Calculated properties

[HISS] SrAu4ZnIn (I-4m2), (100) surface, 10.6 Å film (remark: doubtful: it includes the strain energy of another functional's geometry): surface energy = 0.85 J/m²
[PET-OMat-S (machine-learned potential)] Pt6Ge3Si (Amm2), (010) surface, 5.2 Å film: surface energy = 1.02 J/m²
[PET-OMat-S (machine-learned potential)] Ga6PAs5(100) surface (#5), t_film = 11.9 Å: surface energy = 0.55 J/m²
[r2SCAN] Pd4Nb(100) surface (#87), t_film = 6.2 Å: surface energy = 2.20 J/m²
[HSE06] GaZnAgSe3(010) surface (#8), t_film = 6.0 Å: surface energy = 0.31 J/m²
[HSE06] Mo2TaTi(001) surface (#63), t_film = 6.7 Å (remark: doubtful: it includes the strain energy of another functional's geometry): surface energy = 2.60 J/m²
[optB88-vdW] gamma-TaNO(001) surface, t_film = 6.4 Å (remark: doubtful: it includes the strain energy of another functional's geometry): surface energy = 1.29 J/m²
[PBEsol] Sr3Cu2O5 (Immm), (010) surface, 7.8 Å film: surface energy = 1.01 J/m²
[r2SCAN+D4] In2Al2NP3 (P3m1), (11-20) surface, 3.8 Å film (remark: doubtful: it includes the strain energy of another functional's geometry): surface energy = 0.73 J/m²
[PBEsol] Mn2TaTi3(101) surface (#123), t_film = 11.3 Å: surface energy = 2.56 J/m²
[PET-OMAD-S (machine-learned potential)] Ag7Zn2Ga2 (Imm2), (010) surface, 17.6 Å film: surface energy = 0.92 J/m²
[AM05] NiTiGe2(100) surface (#129), t_film = 11.0 Å (remark: doubtful: it includes the strain energy of another functional's geometry): surface energy = 1.88 J/m²
[PET-OMat-S (machine-learned potential)] AlGaFe3(10-11) surface (#166), t_film = 16.7 Å: surface energy = 1.73 J/m²
[EAM (force field)] Ag2Al (C2/c), (001) surface, 4.6 Å film (remark: doubtful): surface energy = 0.96 J/m²
[PBEsol] CsKC2 (Pnma), (010) surface, 8.8 Å film: surface energy = 0.28 J/m²
[r2SCAN] Au2MnMg(110) surface (#123), t_film = 11.3 Å: surface energy = 0.99 J/m²
[r2SCAN] Hf4ZrC5 (I4/mmm), (110) surface, 6.9 Å film: surface energy = 1.86 J/m²
[rMS-RPBEl] AuPtFe2(110) surface (#123), t_film = 7.6 Å (remark: doubtful: it includes the strain energy of another functional's geometry): surface energy = 1.79 J/m²
[BEEF-vdW] L21 GaNi2Sc(110) surface, t_film = 10.5 Å (remark: doubtful: it includes the strain energy of another functional's geometry): surface energy = 1.40 J/m²
[r2SCAN] orthorhombic TlO4Cl (Pnma), (001) surface, 7.5 Å film: surface energy = 0.11 J/m²
[HISS] CaMg3Zn (P21/m), (010) surface, 8.5 Å film (remark: doubtful: it includes the strain energy of another functional's geometry): surface energy = 0.73 J/m²
[optB88-vdW] AuCsSe2S(001) surface (#15), t_film = 10.6 Å (remark: doubtful: it includes the strain energy of another functional's geometry): surface energy = 0.22 J/m²
[r2SCAN] GaNbZr(100) surface (#129), t_film = 9.6 Å: surface energy = 2.22 J/m²
[PBEsol] FeCo2 (C2/m), (110) surface, 6.8 Å film: surface energy = 2.78 J/m²
[MACE-MPA-0 (machine-learned potential)] HfSiO4 (I41/amd), (110) surface, 9.3 Å film: surface energy = 1.22 J/m²
[HSE06] InAgLa4(110) surface (#123), t_film = 5.5 Å (remark: doubtful: it includes the strain energy of another functional's geometry): surface energy = 0.66 J/m²
[MACE-MPA-0 (machine-learned potential)] ReO3 (P6/mmm), (10-10) surface, 6.2 Å film: surface energy = 1.04 J/m²
[HSE06] ZnMo2Ti3(101) surface (#123), t_film = 9.0 Å (remark: doubtful: it includes the strain energy of another functional's geometry): surface energy = 2.34 J/m²
[HISS] Nb3B2(101) surface (#127), t_film = 7.2 Å (remark: doubtful: it includes the strain energy of another functional's geometry): surface energy = 3.81 J/m²
[HISS] SrCaNiZn (R3m), (11-20) surface, 4.2 Å film (remark: doubtful: it includes the strain energy of another functional's geometry): surface energy = 0.56 J/m²
[LDA] Ni2UP2(100) surface (#139), t_film = 3.7 Å: surface energy = 2.05 J/m²
[PBEsol] Ni4Rh3(101) surface (#139), t_film = 7.8 Å: surface energy = 2.63 J/m²